cubic BAs [#216], neutral B vacancy, 32-atom supercell / PBE (remark: doubtful: the moment doesn't fit the electron count, so bands are partly filled on this k-mesh) / total magnetic moment per cell 1.667 Bohr magnetons / maximum local spin moment 0.087 Bohr magnetons
Ge1 O8 Si2 Sn1 [#35], neutral Si vacancy (site 1 of 2), 24-atom supercell / LAK / total magnetic moment per cell 4 Bohr magnetons / maximum local spin moment 0.600 Bohr magnetons
iridium cobalt silicide (IrCoSi₂) [#4], neutral Si vacancy (next to 3 Co, 4 Ir and 6 Si), 32-atom supercell / PBE (remark: doubtful: the moment doesn't fit the electron count, so bands are partly filled on this k-mesh) / total magnetic moment per cell 3.761 Bohr magnetons / maximum local spin moment 0.611 Bohr magnetons
rutile TiO2 [P42/mnm], Ag substituting for Ti, 1 in 16 / LDA / total magnetic moment per cell 1 Bohr magnetons / maximum local spin moment 0.289 Bohr magnetons
N1 Na1 O2 [#44], Zr substituting for Na, 1 out of 8 / PBEsol / total magnetic moment per cell 2.994 Bohr magnetons / maximum local spin moment 0.380 Bohr magnetons
CsHSO4 [P21/c], F substituting for O (site 3 of 4), 1 in 16 / PBEsol / total magnetic moment per cell 1 Bohr magnetons / maximum local spin moment 0.099 Bohr magnetons
In2 S1 Se1 [#187], Bi substituting for Se, 1 out of 8 / PBE+D3(BJ) (remark: doubtful: the moment doesn't fit the electron count, so bands are partly filled on this k-mesh) / total magnetic moment per cell 0.555 Bohr magnetons / maximum local spin moment 0.122 Bohr magnetons
aluminum nitride (AlN), neutral N vacancy, 36-atom supercell / PBE (remark: doubtful) / total magnetic moment per cell 0.999 Bohr magnetons
alpha-SnS, Ga substituting for Sn, Ga doping level: 6.25% / rev-vdW-DF2 (remark: doubtful) / total magnetic moment per cell 0.333 Bohr magnetons / maximum local spin moment 0.086 Bohr magnetons
lithium chromium oxide (Li₃CrO₄) [#31], neutral O vacancy (site 3 of 3), 32-atom supercell / PBEsol / total magnetic moment per cell 5.998 Bohr magnetons
Bi3Te2Se [P3m1], Br substituting for Se (site 1 of 2), 1 in 6 / LDA (remark: doubtful) / total magnetic moment per cell 0.000 Bohr magnetons / maximum local spin moment 0.000 Bohr magnetons
magnesium cadmium zinc sulfide (Mg₂CdZn₃S₆) [#156], Bi substituting for Mg (site 2 of 2), 1 out of 6 / PBE (remark: doubtful) / total magnetic moment per cell 0.334 Bohr magnetons / maximum local spin moment 0.103 Bohr magnetons